bare a-HfO<sub>2</sub>, reaction Ru(EtCp)2 → Ru(EtCp)* + EtCp* (Ru(EtCp)2 = bis(ethylcyclopentadienyl)ruthenium), A = 1.19 nm² per cell; optB88-vdW//r²SCAN+rVV10 (remark: r2SCAN+rVV10 missed its lab check on barriers; a lower path may exist; crowded by its periodic images; one patch of a glass that a learned potential made); ΔE‡ (from the adsorbed state): 2.34 eV